We ran r2SCAN meta-GGA on CaMg2Sb2 (space group P-3m1) (+0.5% uniaxial strain along [11-20]) and found that its mean transverse strain ε_trans is -0.125 %.
We ran r2SCAN meta-GGA on ordered Sc0.5Ga0.5N (space group R-3m) (uniaxial strain ε = +2% along [0001]) and found that its mean transverse strain ε_trans is -0.328 %.
When BaAl2O4 (space group P6322) (-0.75% uniaxial strain along [1-100]) is calculated with HSE06 hybrid DFT, the mean transverse strain ε_trans is 0.197 %.
We ran r²SCAN+D3(BJ) on ordered InSe0.5S0.5 (space group Cm) (uniaxial strain ε = -2% along [010]) and found that its mean transverse strain ε_trans is 0.965 %.
We ran HSE06 hybrid DFT on B2LuO6Sc (space group R-3) (uniaxial strain ε = +1% along [0001]) and found that its mean transverse strain ε_trans is -0.239 %.
When Al5As4Bi3In2 (space group R3m) (uniaxial strain ε = -0.8% along [1-100]) is calculated with r2SCAN meta-GGA, the mean transverse strain ε_trans is 0.213 %.
When AlGa2PSb2 (space group P3m1) (uniaxial strain ε = -1.5% along [1-100]) is calculated with r2SCAN meta-GGA, the mean transverse strain ε_trans is 0.353 %.
We ran r²SCAN+D3(BJ) on PtS4Sn (space group P-3m1) (uniaxial strain ε = +3% along [1-100]) and found that its mean transverse strain ε_trans is -1.094 %.
We ran r2SCAN meta-GGA on ordered Sn0.2Ge0.8 (space group R3m) (uniaxial strain ε = -0.8% along [0001]) and found that its mean transverse strain ε_trans is 0.141 %.
When Na2O6SnTe (space group R3) (uniaxial strain ε = -2% along [0001]) is calculated with r2SCAN meta-GGA, the mean transverse strain ε_trans is 0.200 %.
When Au2LaP2Sr (space group P-3m1) (uniaxial strain ε = -3.6% along [11-20]) is calculated with r2SCAN meta-GGA, the mean transverse strain ε_trans is 1.184 %.
We ran r2SCAN meta-GGA on Ag3AuSe2 (space group R32) (-2% uniaxial strain along [11-20]) and found that its mean transverse strain ε_trans is 0.810 %.